First-principles data

With r2SCAN meta-GGA, we obtain for one excess Ir atom in hydrogenated a-SiCN at 21 at.% H (mean over cells' lowest sites) (remark: not checked against measurements; the glass is a bond-switching model; the guest binds to a flaw of the glass in some cells; a charge between them is left out, as it didn't stay on the guest) a transition level (+/-) above E$_{v}$ of 1.62 eV.
With r2SCAN meta-GGA, we obtain for NbN (niobium(III) nitride) in Fm$\bar{3}$m, No. 225 (in compression along [110], other stresses relaxed) (remark: in r2SCAN the structure is unstable, or nearly so, even before it's strained) a bond distance r_Nb–N (bond stretched most by the load, compressive strain 6.5%) of 2.203 Å, a bond distance r_Nb–N (bond stretched most by the load, compressive strain 7%) of 2.198 Å and a bond distance r_Nb–N (bond stretched most by the load, compressive strain 8%) of 2.191 Å.
Calculations on the gas-phase electron-impact dissociative ionization SbH$_{2}$(NiPr$_{2}$) + e⁻ → NiPr$_{2}$⁺ (rearranged) + SbH$_{2}$ + 2e⁻ with PBE0-D3(BJ)//ωB97X-D3(BJ) (remark: not checked against measurements) yield a thermochemical reaction threshold ΔE(0 K) of 6.52 eV.
With rev-vdW-DF2, we obtain for the reaction SiI3N(CH3)2* → SiI2N(CH3)2* + I* on Mo/Si-terminated tetragonal MoSi2(110) (remark: not checked against measurements; an adsorbate has partly split) a reaction energy relative to isolated adsorbed species, without coadsorbate interactions of -1.05 eV.
With PBEsol ΔSCF on r2SCAN+rVV10 geometries, we obtain for a C atom (bonded to H and 2 N) of intact adsorbed imidazole on hydroxylated (001) face of anatase-phase TiO$_{2}$ bearing 4.7 terminal OH groups per square nanometer (coverage 0.78 per nm²) (remark: the real surface's full reconstruction is left out) a binding energy E$_{b}$ of the carbon 1s level with respect to the vacuum level of the surface without adsorbates (calibrated to one measured line) of 292.14 eV.
Calculations on an O atom (neighbours Ga at 1.87 Å (which has 4 O), Zn at 1.97 Å (4 O), Zn at 2.03 Å (4 O), Zn at 2.43 Å (5 O); 2.29 Å from the defect) at an O vacancy (charge +2; the missing O was bonded to 1 Ga and 2 Zn; nearest metals Zn at 2.0 Å, Ga at 2.0 Å, Zn at 2.2 Å, Ga at 3.2 Å and Zn at 3.2 Å) in amorphous Ga-Zn oxide (Ga:Zn = 1:2) with LAK ΔSCF on r2SCAN geometries (remark: not checked against measurements; a learned potential made the glass; includes a lasting rearrangement of the glass; without the cell's charged background, about 0.2 eV higher per unit of positive charge) yield an O 1s XPS binding energy shift vs. the mean over O atoms in the defect-free film of 0.15 eV.
With r2SCAN meta-GGA, we obtain for the B$_{\mathrm{Si}}$-Si$_{\mathrm{N}}$ associate in beta-trisilicon tetranitride (on the N site with 3 Si neighbours at a mean 1.74 Å, net spin 1 μB at charge -1 and 0 μB at charge -2, in a metastable form at charge -1) (remark: one charge is never the lowest (negative U); the same atoms are lower as another defect; such energies were too low in their lab check) a vertical emission energy for radiative capture of an electron by the defect in charge state -1 of 1.14 eV, a vertical optical ionization energy, electron to the conduction band, initial charge state -2 of 2.99 eV, a vertical transition energy for radiative hole capture, initial charge state -2 of 2.00 eV and an E$_{abs}$ for hole photoemission to the valence band from q = -1 (vertical) of 3.85 eV.
With r2SCAN+rVV10, we obtain for the reaction W-O + HBr → W-Br + H-O of one molecule with one W-O bond in a-WO$_{3}$ (at one 1.69 Å bond picked as typical, with the attacked W bonded to 5 O, and the leaving O to 1 W) (remark: barely checked against measurements; a learned potential made the glass; its cells are open ones, with large voids; probably about 0.2 eV too low, to judge by coupled cluster on molecules; the search is unsure in glasses with a metal; the attacked bond doesn't fully break) a relative TS energy ΔE$_{TS}$ (w.r.t. the gas-phase reactant and guest-free glass) of 0.56 eV and an activation energy relative to the molecule's lowest-energy state next to the bond of 1.03 eV.
Calculations on an O atom (bonded to 3 In and 1 Zn; 3.22 Å from the defect) at interstitial H (charge +1; as a hydroxyl; nearest metals Ga at 2.5 Å, In at 2.7 Å, Ga at 2.9 Å, In at 3.1 Å and Zn at 3.1 Å) in amorphous InGaZnO$_{4}$ generated with a cooling rate of 3 K/ps with r2SCAN meta-GGA (remark: not checked against measurements; a learned potential made the glass; without the cell's charged background, about 0.2 eV higher per unit of positive charge; with the core hole its sign may differ) yield an initial-state ΔBE(O 1s) vs. the O mean in the defect-free film of 0.06 eV and an initial-state oxygen 1s core-electron binding energy minus that of the same atom without the defect of 0.22 eV.
Calculations on the band of the rock of CH3 bonded to N (the highest in wavenumber of 3 such; one mode per cell) at the reacting site after the step SiMe3(NMe2) → SiMe3* + NMe2* on clean Cu(111) (0.9 nm² cell) with r2SCAN+rVV10 (remark: not checked against measurements; the product may have lower forms) yield an IR intensity per cell with the field normal to the surface of 1.7 km/mol.
Calculations on P bound to the Si vacancy in IrSi (iridium monosilicide) in Pnma, No. 62 (P next to 6 Ir and 2 Si, including the vacancy's formation, P taken from P2 gas, removed Si referred to the pure element) with RPBE on rescaled r2SCAN geometries (remark: not checked against measurements) yield a solution energy without ZPE correction of -0.30 eV and an impurity solution energy after r2SCAN zero-point correction of -0.26 eV.
Calculations on randomly distributed substitutional Ta on W sites in W (wolfram) in Im$\bar{3}$m, No. 229 (25.0 per 100 lattice sites) with r2SCAN on PBEsol geometries yield an approximate W share of the projected DOS at the Fermi level of 70 % and an approximate Ta share of the projected DOS at the Fermi level of 30 %.
Calculations on the nearest metal to an H on metal at an O vacancy holding two H (charge 0) in amorphous GaZnO_x (Ga/Zn = 1/5) with HSE06 on r2SCAN geometries (remark: such values missed their lab check; a learned potential made the glass; most sites include a lasting rearrangement of the glass) yield a highest gallium-71 quadrupolar coupling magnitude C_Q across 6 sites where the atom is gallium of 23.4 MHz and a standard deviation (1σ) of the magnitude of the ⁷¹Ga quadrupolar coupling constant C_Q over 6 sites where that atom is Ga of 6.9 MHz.
With r2SCAN meta-GGA, we obtain for an O atom (bonded to 1 In and 3 Zn; 2.76 Å from the defect) at an O vacancy holding two H (charge +2; as one H on metal and a hydroxyl; the missing O was bonded to 3 In and 1 Zn; nearest metals Zn at 1.7 Å, In at 2.0 Å, In at 2.6 Å, In at 3.0 Å and In at 3.6 Å) in amorphous InZnO_x (In/Zn = 1/3) (remark: not checked against measurements; a learned potential made the glass; without the cell's charged background, about 0.2 eV higher per unit of positive charge; with the core hole its sign may differ) an initial-state ΔBE(O 1s) vs. the O mean in the defect-free film of -0.19 eV and an initial-state oxygen 1s core-electron binding energy minus that of the same atom without the defect of -0.08 eV.
Calculations on the point defect Er$_{\mathrm{Si}}$ in zircon-type hafnium(IV) silicate (in the growth that favours it most, with chemical potentials relative to the elements of -8.2 eV for Er and -7.1 eV for Si) with r2SCAN with HSE06 band edges + a polaron self-interaction correction (remark: not converged with the cell's size; the guest's 4f shell is frozen; not checked against measurements) yield a formation energy at the VBM for charge state 0 of 5.42 eV.
Calculations on the Mg$_{\mathrm{Zr}}$-V$_{\mathrm{O}}$ associate in m-zirconium(IV) oxide (charge -1, spin 1/2, on the O site with 3 Zr at a mean 2.09 Å, about C1 symmetry, nucleus: Zr with 6 O at 2.05 to 2.26 Å, 3.43 Å from the atom with the most spin) with HSE06 hybrid DFT (remark: not checked against measurements) yield a quadrupolar coupling constant of ⁹¹Zr of -44.7 MHz and an asymmetry of the EFG tensor of 0.81.
Calculations on the point defect Cu$_{\mathrm{Mg}}$ in MgO (magnesium monoxide) (neutral, 1 unpaired electron, 1e20 defects/cm³) with r2SCAN + T-matrix and Boltzmann transport (remark: this method missed its lab check; leaves out scattering by the defect's spin or reorientation) yield an average phonon-defect scattering rate at 2 THz of 5.0 ns⁻¹, an average phonon-defect scattering rate at 3 THz of 34 ns⁻¹, an average phonon-defect scattering rate at 4 THz of 110 ns⁻¹, an average phonon-defect scattering rate at 6 THz of 220 ns⁻¹, an average phonon-defect scattering rate at 8 THz of 60 ns⁻¹ and an average phonon-defect scattering rate at 12 THz of 58 ns⁻¹.
With transition-state theory on rev-vdW-DF2//r2SCAN+rVV10, we obtain for the reaction AlCl3(g) → AlCl2* + Cl* (dissociative adsorption; AlCl2 goes to the Ge rest atom and Cl to the Ge adatom) at an adatom and the nearest rest atom (bare Ge and bare Ge) on bare Ge(111)-(2×2) surface with adatoms (1.66 nm² cell) (remark: r2SCAN+rVV10 missed its lab check on barriers; the saddle may be that of another motion) a log10(rate/s⁻¹) per free site from the gas at 1 Torr, 500 °C of 4.2, a lg(k/s⁻¹), adsorbed state → TS, at 300 °C of 4.8, a lg(k/s⁻¹), adsorbed state → TS, at 400 °C of 5.9 and a lg(k/s⁻¹), adsorbed state → TS, at 500 °C of 6.7.
Calculations on an ordered monolayer of the thiol C11H22S (R-SH → RS* + ½ H2, R = undec-10-enyl) on clean Co(0001) (5.44 molecules per nm², 2 per cell) with optB88-vdW on rev-vdW-DF2 geometries (remark: not checked against measurements; noisy by about 0.05 eV) yield a substrate workfunction (WF) before SAM deposition of 5.24 eV.
Calculations on interstitial H near the interface of Al2O3 on In-terminated InP(001) (9.1 Å into the InP from interface 1, the upper cation-terminated (001) face of InP against Al2O3, bonded to 1 P at charge +1, bonded to 1 In at charge -1) with HSE06 hybrid DFT (remark: one site in one model; its depth differs with its charge; this method missed its lab check; includes rebonding) yield a configuration coordinate displacement ΔQ for the +1/-1 transition of 11.3 amu^½ Å.
Calculations on atomic Si adsorbed on Co/Si-terminated CoSi(100) precovered with 13.7 Si per nm² (1.17 nm² cell) with optB88-vdW//rev-vdW-DF2 (remark: the same calculation in rev-vdW-DF2 missed its lab check on clean surfaces; the surface itself rearranges) yield a formation energy with SiH$_{4}$(g) and H$_{2}$(g) as reference states of 0.23 eV and a change in adsorption energy relative to the clean surface (positive = weaker binding) of 0.38 eV.
Calculations on Cu6 on θ-TaN(0001) terminated by a full NH layer in place of the next N (lowest form found, unreacted with the surface) with r2SCAN+rVV10 (remark: this method missed its lab check; a lower flat form between the capping groups may have been missed; rests on an intact structure that is metastable against reacting with the surface; the program warned about an electronic state; the slab's magnetism may be an artefact; a cluster changed between flat and heaped in this method; an idealized termination) yield a splitting energy into 4-atom + 2-atom adsorbed clusters of 1.52 eV.
With RPBE on r2SCAN geometries, we obtain for a recoiling As atom in AlAs in F-43m (bonded to 4 Al, 144-atom cell at 0 K, kicked about 3° off [111], 68° from pointing at a bonded neighbour, on a line that passes 2.1 Å from the Al atom 4.2 Å ahead, one trajectory after a recoil of 14.3 eV) (remark: not checked against measurements) a maximum potential energy along the trajectory relative to the perfect crystal of 11.11 eV.
With r2SCAN+rVV10, we obtain for a ferroelectric Pca2_1 ZrO$_{2}$(001) film sandwiched between Mo(110) electrodes under short-circuit conditions (8 cation planes thick, bcc Mo strained to fit the film, abrupt single-domain model, polarization counted from cubic fluorite, with 1 O removed for each outermost cation at its top interface, polarized toward the top interface, planes counted from the interface that the polarization points away from) (remark: not checked against measurements) a DOS(E$_{F}$) of cation plane 7 of 0.049 per eV per cation and a DOS(E$_{F}$) of cation plane 8 of 0.31 per eV per cation.
Calculations on an H atom (neighbours Ga at 1.58 Å (which has 3 O); nearest O at 2.45 and 2.64 Å) at an O vacancy with one H 2.0 Å away (charge 0; as H on metal; the missing O was bonded to 2 Ga and 1 Zn; the metals nearest to the vacant site are Ga at 1.6 Å, Zn at 2.1 Å, Ga at 2.3 Å, Ga at 3.1 Å and Zn at 3.1 Å) in a-InGaZnO (In:Ga:Zn = 1:2:1) with HSE06 on r2SCAN geometries (remark: not checked against measurements; a learned potential made the glass; this form is never the stable one in HSE06) yield an isotropic hyperfine constant A$_{iso}$ of ¹H of 31.4 MHz, a principal value of A(¹H) with the smallest magnitude of 27.9 MHz, a ¹H hyperfine coupling tensor principal component (intermediate in magnitude) of 29.2 MHz and a principal value of A(¹H) with the largest magnitude of 37.0 MHz.
Calculations on a 4-atom Re cluster on Rh(111) (lowest form found, unreacted with the surface) with r2SCAN+rVV10 (remark: this method missed its lab check; the slab's magnetism may be an artefact) yield an island binding energy per atom with respect to well-separated adatoms (> 0 if bound) of 1.05 eV, a ΔE for detaching one adatom to infinite separation on the surface of 1.51 eV, an E$_{f}$/atom, referenced to the bulk metal of 1.71 eV, an energy released per atom on forming the adsorbed cluster from free gas-phase atoms (positive if exothermic) of 6.25 eV and a splitting energy into 2-atom + 2-atom adsorbed clusters of 2.38 eV.
Calculations on manganese diffusion along the CSL heterointerface of Rh(111) and Al-terminated α-phase Al$_{2}$O$_{3}$(0001) (matched at 3:1 surface cells, rotated by 30°, Al2O3 strained by -2.2% and -2.2%) with r2SCAN meta-GGA (remark: this method missed its lab check; an idealized interface; the cell's two interfaces act on each other across the thin layer) yield an E$_{segr}$ vs the solute in its ground-state site in bulk Rh (<0 = bound) of -0.24 eV.
Calculations on La-substituted polar orthorhombic ZrO$_{2}$ with La on 6.25% of cation sites and 1.56% of the O sites vacant to compensate it ((111) film at -2% biaxial strain, one quasi-random Zr30La2O63 cell, uniform polarization reversal with the polar and spacer layers swapping roles) with r2SCAN+rVV10 yield an anion switching displacement relative to the cations (mean) of 0.545 Å and a path-averaged dynamical charge of the anion of -1.97 e.
Calculations on a single Al adatom at a triangular-microfacet step edge (B step) on the (111) face of Pt with RPBE (remark: the same calculation in r2SCAN+rVV10 missed its lab check on barriers) yield an upper-terrace diffusion barrier (hopping) of 0.250 eV, an activation energy for adatom hopping along the foot of the step of 0.209 eV and an ES barrier for descent by hopping, E$_{saddle}$(step) − E$_{saddle}$(terrace) of 0.180 eV.
With r2SCAN on HSE06 geometries, we obtain for the point defect Be$_{\mathrm{Hf}}$ in monoclinic hafnium(IV) oxide (charge -1, spin 1/2, about C1 symmetry, nucleus: Hf with 7 O at 2.03 to 2.20 Å, 2.19 Å from the atom with the most spin) (remark: this charge is never the stable one; the isotropic part lacks core polarization) a ¹⁷⁷Hf Fermi contact hyperfine interaction of -21.1 MHz and a ¹⁷⁷Hf anisotropic hyperfine parameter b (A∥ = a + 2b) of -0.72 MHz.
With DD-RSH-CAM, we obtain for the point defect Cl$_{\mathrm{Se}}$ in ordered GeSe$_{0.75}$S$_{0.25}$ in P$\bar{1}$, No. 2 (an ordered alloy, on the 2i site with 3 Ge neighbours at a mean 2.56 Å) (remark: this method missed its lab check) a transition level (+/-) below E$_{c}$ of 0.13 eV.
With ωB97M-V/SMD//B3LYP-D4, we obtain for Sn–O bond cleavage in Sn(OH)$_{3}$-OSn(OH)$_{3}$ (SnO$_{2}$ cluster model) by HF$_{2}$⁻ and NH$_{4}$⁺ in aqueous solution (3 further explicit waters, etchant at 1 mol/L, its parts already together, a path on which the metal first binds the new group) (remark: this method missed its lab check; the change with temperature is unreliable; the metal has fewer neighbors than in many solids, so may react far more easily than its film; the metal may hold too few waters; ωB97M-V's barriers on metals are below measured ones; forms with a further bridge, which can be much lower, were left out) an overall free-energy barrier ΔG‡ (80 °C, largest climb from the reactants or any earlier minimum) of 49.2 kJ mol⁻¹ and a log10 of the Eyring rate constant per bond (s⁻¹) at 80 °C and 1 M preassociated etchant of 5.6.